Simulation summary

When the H-La pair (H_i–La_Hf) in baddeleyite-type HfO2 (charge -1, spin 1/2, about C1 symmetry, nucleus: O with 4 Hf at 2.09 to 2.38 Å, 2.18 Å from the atom with the most spin) is calculated with DFT-HSE06 (remark: this charge is never the stable one), the ¹⁷O principal hyperfine coupling constant (smallest in magnitude) is 4.47 MHz, the ¹⁷O A-tensor eigenvalue of intermediate magnitude is 7.07 MHz, the largest-magnitude principal value of the ¹⁷O hyperfine tensor is -12.2 MHz and the core-polarization contribution to the ¹⁷O isotropic hyperfine coupling constant is 2.67 MHz.
When the vacancy-F pair (v_O–F_O) in α-quartz SiO2 (P3221, #154) (charge 0, spin 1/2, about C1 symmetry, nucleus: O with 2 Si at 1.62 to 1.65 Å, 1.65 Å from the atom with the most spin, the lower in isotropic coupling's size of 2 such) is calculated with DFT-HSE06, the ¹⁷O principal hyperfine coupling constant (smallest in magnitude) is 0.18 MHz, the ¹⁷O A-tensor eigenvalue of intermediate magnitude is -1.00 MHz, the largest-magnitude principal value of the ¹⁷O hyperfine tensor is -33.0 MHz and the core-polarization contribution to the ¹⁷O isotropic hyperfine coupling constant is 8.37 MHz.